Experiment gives TlI (Cmcm) a formation enthalpy of -123.8 kJ/mol, or -0.6416 eV/atom (298 K).
Q: What does rev-vdW-DF2 give for yellow thallium(I) iodide?
A: The formation energy is -0.86 eV per atom.

Task: estimate the PBEsol+D3 result for trigonal MgCd3S2Se2 (space group P3m1).
Answer: formation energy -0.81 eV per atom

Q: What does rev-vdW-DF2 give for monoclinic Tl4Ga4SSe7 (space group Pm)?
A: The formation energy is -0.35 eV per atom.

Q: What does PBEsol give for orthorhombic V3Si4As2 (space group C222)?
A: The formation energy is -0.42 eV per atom.

Q: What does SevenNet-l3i5 (machine-learned potential) give for tetragonal ordered GaP0.5Sb0.5 (space group P-4m2)?
A: The formation energy is -0.23 eV per atom.

Q: What does PET-MAD-S 1.6 (machine-learned potential) give for trigonal YGa2N3 (space group P-3m1)?
A: The formation energy is -0.70 eV per atom.

Task: estimate the LDA result for orthorhombic CuScSn2O6 (space group Amm2).
Answer: formation energy -1.71 eV per atom

Task: estimate the r2SCAN result for In4SnSiO10 (space group Amm2).
Answer: formation energy -1.93 eV per atom